DFT results

When the (100) surface of Li3PS2Se2 (P-421m) (15.4 Å film) is calculated with SevenNet-l3i5 (machine-learned potential), the surface energy is 0.18 J/m2.